Computed values

crystal  space group  case  method  remark  result
fluorite-type Ga2Au  -  -  DFT-PBE  -  mean density of states in a window of roughly ±0.2 eV centred on EF 0.329 states/eV per atom; average band velocity magnitude at EF 11.07 10⁵ m/s; direction-averaged ωp 7.464 eV; direction-averaged ρλ 10.32 10⁻¹⁶ Ω m²
MnP-type NiSi  Pnma  +2.4% biaxial strain in the (001) plane  DFT-PBE  -  mean density of states in a window of roughly ±0.2 eV centred on EF 0.261 states/eV per atom; energy relative to the unstrained structure 11.13 meV per atom; mean biaxial stress (tension positive) 6.013 GPa
CdGa2Sb2  Cmmm  on the lattice of CdGa2Bi2  r2SCAN+D3(BJ)  -  mean density of states in a window of roughly ±0.2 eV centred on EF 0.467 states/eV per atom
PtNiGe2  Pmc21  +3.6% biaxial strain in the (001) plane  DFT-PBE  -  mean density of states in a window of roughly ±0.2 eV centred on EF 0.380 states/eV per atom; mean biaxial stress (tension positive) 4.419 GPa
Ag2NiSn  Pmn21  -2.4% biaxial strain in the (010) plane, other dimensions held  DFT-PBEsol  -  mean density of states in a window of roughly ±0.2 eV centred on EF 0.444 states/eV per atom; energy relative to the unstrained structure 17.55 meV per atom; mean biaxial stress (tension positive) -7.647 GPa
orthorhombic Sn4Pt  Ccce, orthorhombic  -  DFT (LDA)  -  mean density of states in a window of roughly ±0.2 eV centred on EF 0.339 states/eV per atom
cubic WTl2Cl6  Fm-3m, cubic  -  DFT-r2SCAN  -  mean density of states in a window of roughly ±0.2 eV centred on EF 1.142 states/eV per atom
cubic GaMg3N  Pm-3m, cubic  -  RPBE  -  mean density of states in a window of roughly ±0.2 eV centred on EF 0.316 states/eV per atom; isotropic shear modulus μ (Hill approximation) 48.67 GPa; Hill-averaged Young's modulus 118.0 GPa; C11 116.4 GPa; C12 44.28 GPa; C44 59.48 GPa
niobium(IV) selenide (NbSe2)  -  nanosheet  DFT-PBEsol  -  mean density of states in a window of roughly ±0.2 eV centred on EF 0.902 states/eV per atom
rhombohedral TiPS3  R-3, rhombohedral  -  PBE+D3(BJ)  -  mean density of states in a window of roughly ±0.2 eV centred on EF 0.462 states/eV per atom; degree of spin polarisation around EF 5.96 %; maximum site-projected spin moment 0.501 Bohr magnetons
CoCu  Pmmn  -  revPBE  -  mean density of states in a window of roughly ±0.2 eV centred on EF 0.863 states/eV per atom; average band velocity magnitude at EF 3.144 10⁵ m/s; degree of spin polarisation around EF -62.13 %; maximum site-projected spin moment 1.575 Bohr magnetons
orthorhombic Co3Fe3Mn2  Pmm2, orthorhombic  +3.6% axial strain in the [100] direction  DFT-PBE  doubtful  mean density of states in a window of roughly ±0.2 eV centred on EF 1.230 states/eV per atom; degree of spin polarisation around EF 14.97 %; maximum site-projected spin moment 1.861 Bohr magnetons
tetragonal ZnSn2CuO4  P4mm, tetragonal  under an applied pressure of 0.5 GPa  PBE+D3  -  mean density of states in a window of roughly ±0.2 eV centred on EF 0.224 states/eV per atom
La2Rh2In  P4/mbm  -  RPBE  -  mean density of states in a window of roughly ±0.2 eV centred on EF 0.639 states/eV per atom
orthorhombic titanium monosilicide (TiSi)  Cmmm, orthorhombic  (100) in-plane biaxial strain of +2.4%, no out-of-plane cell relaxation  DFT-PBEsol  -  mean density of states in a window of roughly ±0.2 eV centred on EF 0.595 states/eV per atom; energy relative to the unstrained structure 14.48 meV per atom; mean biaxial stress (tension positive) 6.731 GPa
MgAl  P2/m  -0.5% uniaxial strain along [001]  DFT-PBE  doubtful  mean density of states in a window of roughly ±0.2 eV centred on EF 0.449 states/eV per atom
rhombohedral SbGaPAs  R3m, rhombohedral  -  r2SCAN+D3(BJ)  -  mean density of states in a window of roughly ±0.2 eV centred on EF 0.176 states/eV per atom; average band velocity magnitude at EF 4.178 10⁵ m/s
dyscrasite (Ag3Sb)  Pmm2, orthorhombic  under biaxial strain of +0.5% in the (001) plane  DFT-r2SCAN  -  mean density of states in a window of roughly ±0.2 eV centred on EF 0.286 states/eV per atom; average band velocity magnitude at EF 9.371 10⁵ m/s; energy relative to the unstrained structure 0.313 meV per atom; mean biaxial stress (tension positive) 0.460 GPa
gamma-TiH  P42/mmc  +2.4% biaxial strain in the (001) plane  WC  -  mean density of states in a window of roughly ±0.2 eV centred on EF 0.592 states/eV per atom; average band velocity magnitude at EF 2.487 10⁵ m/s; energy relative to the unstrained structure 6.298 meV per atom; mean biaxial stress (tension positive) 4.102 GPa
monoclinic AlInNSb  Cm, monoclinic  under biaxial strain of +2% in the (010) plane  DFT-r2SCAN  -  mean density of states in a window of roughly ±0.2 eV centred on EF 0.215 states/eV per atom
monoclinic Ni2Pt2GeSi3  Pm, monoclinic  +2.4% axial strain in the [001] direction  DFT-PBE  -  mean density of states in a window of roughly ±0.2 eV centred on EF 0.292 states/eV per atom; energy relative to the unstrained structure 4.090 meV per atom; uniaxial stress (+ tensile, − compressive) 3.815 GPa
KCuMnN2  P-4m2  -  DFT-PBEsol  -  mean density of states in a window of roughly ±0.2 eV centred on EF 0.491 states/eV per atom; degree of spin polarisation around EF 45.95 %; maximum site-projected spin moment 2.739 Bohr magnetons
tetragonal Al4CuAg  P4/mmm, tetragonal  -  SCAN  -  mean density of states in a window of roughly ±0.2 eV centred on EF 0.308 states/eV per atom
trigonal MoTaSTe3  P3m1, trigonal  +2.25% [1-100]/[0001] shear strain  r2SCAN+rVV10  -  mean density of states in a window of roughly ±0.2 eV centred on EF 0.570 states/eV per atom
tetragonal MoZrSe8  P422, tetragonal  -  DFT (LDA)  -  mean density of states in a window of roughly ±0.2 eV centred on EF 0.305 states/eV per atom
vanadium aluminium carbide MAX phase  P63/mmc, hexagonal  -  DFT (LDA)  -  mean density of states in a window of roughly ±0.2 eV centred on EF 0.540 states/eV per atom
trigonal ZrCu2P2  P-3m1, trigonal  -  PBEsol+SOC  -  mean density of states in a window of roughly ±0.2 eV centred on EF 0.144 states/eV per atom
Pt2Se3Te  P3m1  -2.4% biaxial strain in the (0001) plane, other dimensions held  DFT (LDA)  -  mean density of states in a window of roughly ±0.2 eV centred on EF 0.534 states/eV per atom
tetragonal NbTa  P4/nmm, tetragonal  -  DFT-PBE  -  mean density of states in a window of roughly ±0.2 eV centred on EF 1.479 states/eV per atom
FePb2TaS6  Fm-3m  -  DFT-r2SCAN  -  mean density of states in a window of roughly ±0.2 eV centred on EF 0.283 states/eV per atom; degree of spin polarisation around EF -71.35 %; maximum site-projected spin moment 3.668 Bohr magnetons
B2 RuTi  -  -  AM05  -  mean density of states in a window of roughly ±0.2 eV centred on EF 0.253 states/eV per atom; average band velocity magnitude at EF 7.384 10⁵ m/s
Ni4AuCuSn2  R-3m  -3.6% biaxial strain in the (10-10) plane, other dimensions held  BLYP  -  mean density of states in a window of roughly ±0.2 eV centred on EF 0.533 states/eV per atom; energy relative to the unstrained structure 34.18 meV per atom; mean biaxial stress (tension positive) -11.32 GPa